Computed values

* wurtzite CdSe [#186], Pb incorporated on the Cd sublattice (Pb_Cd): DD-RSH-CAM (remark: spin-orbit coupling matters here, and is left out) transition level above valence band (+2/+1) 0.58 eV, transition level below conduction band (+2/+1) 1.52 eV, transition level above valence band (+1/0) 0.99 eV, transition level below conduction band (+1/0) 1.11 eV
* hydroxylated wurtzite ZnO(0001) surface with a bridging OH density of 5.6 nm⁻², reaction OH* + H2S → SH* + H2O (surface group's replacement), cell cross-section 1.08 nm² parallel to the surface: rev-vdW-DF2//r2SCAN+rVV10 (remark: not checked against measurements; other bonds change too; the polar slab has an unscreened field; the product isn't quite the equation's) reaction energy (from the separated reactants to the separated products) -0.85 eV, desorption energy of the gaseous product 0.86 eV
* 3C-SiC, Mo incorporated on the Si sublattice (Mo_Si), 3C polytype, charge 0, spin 1, about Td symmetry, nucleus: Si with 4 C at 1.88 to 1.89 Å, 6.17 Å from the atom with the most spin, mean of 12 alike: r2SCAN on HSE06 geometries (remark: the isotropic part lacks core polarization) isotropic ²⁹Si hyperfine coupling a -1.12 MHz, axial ²⁹Si hyperfine coupling b (A∥ = a + 2b) -0.08 MHz
* F-Ge(110) surface with each top Ge atom singly terminated, etch step (*Ge)(*GeF)GeF2 + H2O(g) → (*Ge)GeF2(OH) + *GeHF (H2O breaking the Ge-Ge chain bond; once the site has reacted with 1 F2), computational cell spanning 1.36 nm² in the surface plane: r2SCAN+rVV10 Ge-O distance at the transition state (a bond that the reaction forms) 1.81 Å, Ge-H distance at the transition state (a bond that the reaction forms) 1.72 Å, O-H distance at the transition state (a bond that the reaction breaks) 1.31 Å, Ge-Ge distance at the transition state (a bond that the reaction breaks) 3.76 Å, lower bound on the transition state's imaginary frequency 918 cm-1
* splitting of IrH(PF3)4* into IrH(PF3)3* and PF3* on the (111) face of iridium with preadsorbed phosphorus at 5.0 × 10¹⁴ cm⁻², 1.61 nm² of surface per periodic cell: optB88-vdW//rev-vdW-DF2 (remark: the same calculation in rev-vdW-DF2 missed its lab check on clean surfaces' barriers; the surface itself rearranges; the layer rearranges into a higher form than its reference, and a lower one may exist) reverse activation barrier from the separately adsorbed products 2.05 eV
* TiB2 [#191], Ge diffusion via vacancies, Ti-site species + V_Ti pair, chemical-potential range cut off by elemental precipitation or spontaneous vacancies, stability against other compounds not imposed: r2SCAN (remark: this method missed its lab check; may not be converged with the cell's size; diffusion in real samples may be far faster) activation energy of diffusion with equilibrium vacancies (Ti-rich) 9.18 eV, activation energy of diffusion with equilibrium vacancies (B-rich) 5.82 eV
* HfZrO4 [Pc], Y on Zr's site next to a vacancy of O, on the O site with 1 Hf + 2 Zr neighbours at a mean 2.11 Å, net spin 0 μB at charge +1 and 1 μB at charge 0: DD-r2SCAN (remark: the host also self-traps holes; such barriers missed their lab check, and real ones can be far lower) classical capture barrier from the configuration-coordinate curves (hole capture at charge 0) 2.41 eV, Marcus capture barrier (hole capture at charge 0) 1.87 eV
* aqueous cleavage of the Si-Ge bond of SiH-Ge at a corner of a ten-atom cage cut from silicon and capped with H, as on a (111) face, with Si elsewhere (a cluster model of SiGe) by HF, explicit solvation by 3 further H2O, 1 mol dm⁻³ etchant, by an associative mechanism: PBE0-D3(BJ)/SMD//B3LYP-D4 (remark: this method missed its lab check; no saddle was found, so a constrained structure stands in for it) Gibbs energy of the second transition state relative to the separated reactants (Si-Ge breaks, 25 °C) 119.8 kJ/mol